VSnS₂Se₂ (space group Pm, #6) / rev-vdW-DF2 / mean density of states in a window of roughly ±0.2 eV centred on EF: 0.456 states/eV per atom / spin polarisation of the electronic states near the Fermi level: 38.03 % / maximum local spin moment: 0.684 Bohr magnetons
Ta₄NbGe₃(100) surface (space group I4/mcm, #140), 10.1 Å thin film / r2SCAN meta-GGA / mean density of states in a window of roughly ±0.2 eV centred on EF: 0.720 states/eV per atom
V-phase Sc₂AlSi₂(100) surface, 9.8 Å thin film / DFT (PBEsol) (remark: doubtful) / mean density of states in a window of roughly ±0.2 eV centred on EF: 0.642 states/eV per atom
Mg₅Ni(110) surface (space group P4/mmm, #123), 4.4 Å thin film / optB88-vdW / mean density of states in a window of roughly ±0.2 eV centred on EF: 0.524 states/eV per atom
Au₅Ag(101̄0) surface (space group P6̄2m, #189), 17.2 Å thin film / HSE06 hybrid DFT / mean density of states in a window of roughly ±0.2 eV centred on EF: 0.243 states/eV per atom
Rh₃Sn₄ (space group R3̄m, #166) / r2SCAN+rVV10 / mean density of states in a window of roughly ±0.2 eV centred on EF: 0.406 states/eV per atom
NpOSe (space group P4/nmm, #129) / r2SCAN meta-GGA (remark: doubtful) / mean density of states in a window of roughly ±0.2 eV centred on EF: 0.915 states/eV per atom / spin polarisation of the electronic states near the Fermi level: 98.77 %
SrAg₄Ge₂ (space group Cmmm, #65) / HSE06 hybrid DFT / mean density of states in a window of roughly ±0.2 eV centred on EF: 0.293 states/eV per atom
Ta2W3 (space group R-3m) / r2SCAN+SOC / mean density of states in a window of roughly ±0.2 eV centred on EF: 0.416 states/eV per atom
LiSrZnF₆(112̄0) surface (space group P312, #149), 10.3 Å thin film / r2SCAN+D4+SOC / mean density of states in a window of roughly ±0.2 eV centred on EF: 0.918 states/eV per atom
Nb₃B₄(010) surface (space group Immm, #71), 6.6 Å thin film / r2SCAN+rVV10 / mean density of states in a window of roughly ±0.2 eV centred on EF: 0.575 states/eV per atom
Hf₂MnIr (space group P4/mmm, #123) / PBEsol+SOC (remark: doubtful) / mean density of states in a window of roughly ±0.2 eV centred on EF: 0.270 states/eV per atom
Rb2PdPtO4 (space group Amm2), (010) surface, 12.1 Å film / v2-sregTM / mean density of states in a window of roughly ±0.2 eV centred on EF: 0.745 states/eV per atom
TiSnS₃Se (space group Cm, #8), two-dimensional (2D) nanosheet, 2 monolayers / GAM / mean density of states in a window of roughly ±0.2 eV centred on EF: 0.176 states/eV per atom
WNi₈(001) surface (space group I4/mmm, #139), 7.1 Å thin film / WC / mean density of states in a window of roughly ±0.2 eV centred on EF: 1.597 states/eV per atom
CuGeAsS (space group R3m, #160) / r2SCAN+SOC / mean density of states in a window of roughly ±0.2 eV centred on EF: 0.050 states/eV per atom